| crystal | symmetry | system | method | remark | result |
|---|---|---|---|---|---|
| Ag2Mg3Te4 | P-43m, no. 215 | substitutional Se impurity at the Te site, 1 in 16 | DFT (PBEsol) | - | lattice constant a 6.449 Å; mean distance from the doped site to its 5 nearest neighbours 2.649 Å; change in volume per atom -1.359 % |
| (111)-oriented Al3Zn surface | Pm-3m, no. 221 | 11.6 Å film | DFT (PBE) | - | mean distance to the nearest neighbour 2.836 Å; distance between the film's outermost nuclei 9.395 Å; shortest distance between two atoms 2.824 Å |
| W2Se3Te | P3m1 | P substituting for Te, 1 in 4 | DFT (PBE) | doubtful: the moment doesn't fit the electron count, so bands are partly filled on this k-mesh | net spin moment of the cell 0.685 μB; largest spin moment on one atom 0.159 μB |
| CaMn2P2 | P-3m1 | (11-20) surface, 7.5 Å film | DFT (PBEsol) | - | mean distance to the nearest neighbour 2.346 Å; distance between the film's outermost nuclei 5.667 Å; shortest distance between two atoms 2.223 Å |
| As2Au2Sr | P4/nmm, no. 129 | - | PET-OMAD-S (machine-learned potential) | - | formation energy -0.51 eV/atom |
| AlGaIn2P3Sb | Pmm2, no. 25 | - | r2SCAN meta-GGA | - | energy of mixing from Ga3AlP3Sb and In3AlP3Sb in the Pmm2 structure 7.165 meV/atom |
| Hf4C3N | Pm-3m | neutral C vacancy, 32-atom cell, from the pure elements | MACE-MPA-0 (machine-learned potential) | - | formation energy 1.96 eV |
| AlAsInP | I2_12_12_1, no. 24 | - | SevenNet-l3i5 (machine-learned potential) | - | highest zone-centre vibration of the computed cell 394.7 cm⁻¹; energy of mixing from In2PAs and Al2PAs in the P-4m2 structure -6.072 meV/atom |